DFT results

Q: What does transition-state theory on r2SCAN+rVV10 with PBEsol's prefactor give for a single Rh adatom at an Ru-substituted B-type step of Rh(111), with every second edge atom replaced by Ru (remark: this method missed its lab check on barriers; the slab's magnetism may be an artefact; the added element's arrangement is assumed; only a scale, as the barrier is under 3 kT)?
A: The terrace hopping rate per path at 400 °C is 1.2e+11 s⁻¹.

Task: estimate the transition-state theory on r2SCAN+rVV10 result for an isolated Ir adatom at the A-type step (square microfacet) of Cu(111) (remark: this method missed its lab check on barriers; the adatom is metastable, as it's lower once it enters or rearranges the surface; only a scale, as the barrier is under 3 kT).
Answer: terrace hopping rate per path at 400 °C 1.9e+11 s⁻¹